Simulation summary

r²SCAN predicts that interstitial N at the coincidence interface of Al3Sc(111) with N-terminated wurtzite AlN(000-1) (most stable interstitial site, one solute atom per 1.16 nm², matched at 4:13 surface cells, rotated by 13.9°, AlN strained by 3.2% and 3.2%) (remark: not checked against measurements; an idealized interface, with no sites tried inside the AlN) has an E_seg relative to a bulk Al₃Sc interstitial site (negative = bound) of -1.56 eV.